Simulation summary

rutile TiO2 with 2 Ti replaced by Al and 1 oxygen vacancy in a supercell of 8 formula units, most stable candidate in the search, -1% biaxially strained (101) layer with P1 symmetry, rutile prototype axes by LDA (remark: not checked against measurements; undoped rutile TiO2 comes out much too soft; includes local shifts around the defects) => polar displacement parallel to a averaged over titanium sites 0.028 Å, average polar displacement of Ti along b 0.028 Å, average polar shift of Ti in the c direction 0.041 Å, P_ion (formal charges) 10.4 μC/cm²
anatase TiO2:Er,Ta (1 Er and 1 Ta at Ti sites, 8-formula-unit cell), stress-free P1 structure, lowest-energy arrangement identified, parent anatase axes, a ≤ b by PBEsol (remark: not checked against measurements; includes local shifts around the defects) => polar displacement parallel to a averaged over titanium sites 0.003 Å, average polar displacement of Ti along b 0.016 Å, average polar shift of Ti in the c direction 0.051 Å
anatase TiO2 with 1 Si for Ti in 8 formula units, (101) film at +2% biaxial strain, space group Cm, the ideal anatase cell's axes by LDA (remark: not checked against measurements; includes local shifts around the defects) => polar displacement parallel to a averaged over titanium sites 0.004 Å, average polar displacement of Ti along b 0.000 Å, average polar shift of Ti in the c direction 0.009 Å, P_ion (formal charges) 1.5 μC/cm²
rutile-type TiO2 with 1 Y and 1 Ta substituted on the Ti sublattice per 16-formula-unit cell, lowest-energy config. found, stress = 0, SG Cm, ideal rutile axes, a ≤ b by r²SCAN+rVV10 (remark: not checked against measurements; the rutile cell can't hold a distortion that may lower it; functionals disagree on how polar it is; undoped rutile TiO2 comes out much too soft; includes local shifts around the defects) => polar displacement parallel to a averaged over titanium sites 0.001 Å, average polar displacement of Ti along b 0.001 Å, average polar shift of Ti in the c direction 0.046 Å